Calculated properties

A Nb(Ti) center in tetragonal perovskite BaTiO3 (at the chemical potential limit most favorable to the defect) was studied in r2SCAN with HSE06 band edges (remark: further charges may be stable; By its imaginary polar vibration the perfect crystal would distort at 0 K, and these numbers are for the undistorted form), where its midgap formation energy equals -1.37 eV.

Within r²SCAN, CuMnPdO4 [Imma] is found to have a T_N of 73 K, a mean-field critical temperature of 166 K, a paramagnetic Curie–Weiss temperature of -137 K, a spin-wave bandwidth of 26 meV, a maximum spin-wave velocity of 9.0 km s⁻¹ and a minimum spin-wave velocity of 1.6 km s⁻¹.

Within r2SCAN with spin–orbit coupling, Ir1 Mn1 Pt1 Ta1 [No. 47] is found to have an Ir orbital magnetic moment (spin quantization axis along b) of 0.020 Bohr magnetons, a Pt orbital magnetic moment (spin quantization axis along b) of 0.002 Bohr magnetons and a μ_orb of Mn (spins ∥ c) of 0.002 Bohr magnetons.

Within r2SCAN with HSE06 band edges, a Pb(Bi) center in sillenite Bi12GeO20 (at the chemical potential limit most favorable to the defect) (remark: further charges may be stable) is found to have a midgap formation energy of 0.23 eV.

Within r²SCAN, BiNiIn2O6 [R3] is found to have a Curie transition temperature of 96 K, a mean-field critical temperature of 120 K, a paramagnetic Curie–Weiss temperature of 120 K, a spin-wave bandwidth of 68 meV, a spin-wave stiffness constant D of 280 meV Å² and an exchange stiffness coefficient of 1.1 pJ/m.

Ir1 Rh6 V2 [No. 12] was studied in r²SCAN, where its abs(C_Q) for Ir equals 202 MHz and its highest ν_NQR(Ir) equals 101 MHz.

The 197Au Mössbauer spectrum of TbAuAl [Pnma] was studied in r²SCAN, where its ΔE_Q(Au) equals 1.21 mm/s, its Au-site V_zz equals 10.3 ×10²¹ V/m² and its η_Q(Au) equals 0.84.

Br6 Cs2 Li1 Mo1 [No. 225] was studied in r2SCAN with spin–orbit coupling, where its μ_orb of Mo (spins ∥ c) equals -0.020 Bohr magnetons and its m_orb(Mo) for M ∥ a equals -0.019 Bohr magnetons.

cubic ZrRu(110) on rhombohedral CuRhO2(10-14) was studied in r2SCAN+rVV10 (remark: this method failed a lab check: work of separation), where its work of separation (WoS) equals 3.55 J/m2.

Within r2SCAN with spin–orbit coupling, Pd5 Pt3 [No. 166] is found to have a μ_orb of Pt (spins ∥ c) of 0.109 Bohr magnetons and a m_orb(Pt) for M ∥ a of 0.151 Bohr magnetons.

Within r²SCAN, Ba3 Pt2 Zn4 [No. 12] is found to have a Pt-site V_zz of 22.6 ×10²¹ V/m² and a η_Q(Pt) of 0.36.

Within r²SCAN, TaPt9Al2 [P4/mmm] is found to have a Ta-site V_zz of 0.43 ×10²¹ V/m², an abs(C_Q) for Ta of 33.0 MHz and a highest ν_NQR(Ta) of 7.08 MHz.

Fe2 Mn1 N1 Ni1 [No. 123] was studied in r2SCAN with spin–orbit coupling, where its magnetic anisotropy constant K equals -0.66 MJ/m³ and its magnetocrystalline anisotropy energy equals -0.058 meV per magnetic atom.

Within r²SCAN, Nb3Cu/a-SiO2 (remark: a learned potential made the glass) is found to have a rigid work of separation of 1.677 J/m2.

C1 Co2 Ni1 Zn1 [No. 123] was studied in r²SCAN (remark: With all its spins parallel, the crystal lies 30 meV per spin above this order in r2SCAN, which is far more than in the model. So its spins don't follow the model, and none of these values can be relied on), where its paramagnetic Curie–Weiss temperature equals 937 K.

Within r2SCAN with spin–orbit coupling, BaLaCuS3 [Pnma] (remark: The undoped crystal's own electrons and holes change the coefficient by 10 μV/K or more up to 10¹⁸ per cm³ at 900 K, and the second set's often at heavier doping and lower temperature too. Those values hang on the gap, and on giving electrons and holes the same relaxation time. r2SCAN usually makes a gap too narrow) is found to have an equilibrium electron-hole pair density of the undoped crystal at 600 K of 7.1e+14 per cm³.